Formula, System, Theory, Remark, "(d_1,2 − d_bulk)/d_bulk for cation planes numbered from the surface (mean over both sides of the slab) [%]", "(d_2,3 − d_bulk)/d_bulk for cation planes numbered from the surface (mean over both sides of the slab) [%]"
freestanding rutile-type TiO₂ (P42/mnm) nanosheet with (001) faces and a thickness of 5 cation layers, bare surfaces, r2SCAN+rVV10, this method missed its lab check, -26.2, 12.9